DFT results

According to transition-state theory on ωB97M-V//r2SCAN+rVV10, the reaction O-H* + SiMe3(OMe) → O-SiMe3* + MeOH (SiMe3(OMe) = methoxytrimethylsilane) on a-SiO2 slab with 4.1 surface OH per nm² (1.45 nm² cell, gas at 10 Pa) (remark: r2SCAN+rVV10 missed its lab check on sticking probabilities; one patch of a glass that a learned potential made; the slab has a lower form) has a kB T² d ln k/dT for the reaction from the adsorbed state at 250 °C of 1.49 eV, a log10 of the rate constant from the adsorbed state in s⁻¹ at 250 °C of -2.9, a log10 of the backward rate constant (s⁻¹) at 250 °C of -1.4 and a log10 of the reaction probability per surface collision at 250 °C of -11.6.